Computed values

Within DD-r2SCAN, Cr replacing Cd (CrCd) in sphalerite-type cadmium(II) telluride (net magnetization 4 μB (q = 0), 5 μB (q = -1)) is found to have an acceptor ionization energy (0/-) of 1.45 eV and an acceptor level (0/-) below Ec of 0.35 eV. In experiments on CdTe (F-43m), the defect level above the valence band is 1.3 eV (for Cr, single acceptor (0/-)). Within r2SCAN with HSE06 band edges, Si in an interstitial position (Si_i) in CuAu-ordered Ga0.5Al0.5As (ordered phase of the alloy) (remark: a lower state may be missing; a charge may not be stable) is found to have an acceptor ionization energy (0/-) of 1.68 eV, an acceptor level (0/-) below Ec of 0.17 eV, a double acceptor level (-/2-) above Ev of 1.69 eV and a double acceptor level (-/2-) below Ec of 0.15 eV. Within r2SCAN+rVV10 with HSE06 band edges, Au replacing Al (AuAl) in ordered AlSb0.75As0.25 (space group P-43m, No. 215) (ordered phase of the alloy) (remark: not converged with the cell's size; spin-orbit coupling matters here, and is left out; less sure for a partly filled d or f shell; a charge may not be stable) is found to have a donor level (+/0) above Ev of 0.04 eV and a donor ionization energy (+/0) of 1.39 eV. Within HSE06, the C-C pair (C_i–C_Si) in 4H-carborundum (ground-state structure at each charge state q) (remark: the spin is unsure; not checked against measurements) is found to have a donor level (+/0) above Ev of 1.62 eV, a pressure coefficient of the (+1/0) charge transition level with respect to the valence band edge of 4 meV/GPa and a shift per unit pressure of the (+1/0) trap depth measured from the conduction band edge, EC − ET of -2 meV/GPa. Within DD-RSH-CAM, Rh replacing Al (RhAl) in luzonite-type Ga0.75Al0.25As (ordered phase of the alloy) (remark: less sure for a partly filled d or f shell; a charge may not be stable; a lower state may be missing) is found to have a double donor level (2+/+) above Ev of 0.09 eV and a double donor level (2+/+) below Ec of 1.80 eV. Cr replacing Ga (CrGa) in CuAu-I ordered In0.5Ga0.5As (net magnetization 3 μB (q = 0), 4 μB (q = -1)) was studied in HISS (remark: this method missed its lab check), where its acceptor ionization energy (0/-) equals 0.28 eV and its acceptor level (0/-) below Ec equals 0.66 eV. Within HSE06, Te on O's site in α-Al2O3 (space group R-3c) (net spin 1 μB at charge -1 and 0 μB at charge -2) (remark: one charge is never the lowest (negative U)) is found to have a double acceptor level (-/2-) above Ev of 7.64 eV and a double acceptor level (-/2-) below Ec of 0.47 eV. Zn_i in a-SiBCN:H (8% H) (averaged over the lowest-energy site in each cell) was studied in r2SCAN+rVV10 on r2SCAN geometries (remark: not checked against measurements; the glass is a bond-switching model; the guest binds to a flaw of the glass in some cells; charge or spin leaves the guest in some cells; a charge between them is left out, as it didn't stay on the guest), where its transition level (2+/0) above Ev equals 0.18 eV.